DFT results

* Zr2V3Ir (P63/mmc): vdW-DF-C09 DOS within ~0.4 eV of EF 1.061 states/eV per atom
* RbAlPH (No. 186): HLE17 hole effective mass (harmonic mean over directions) 0.546 m₀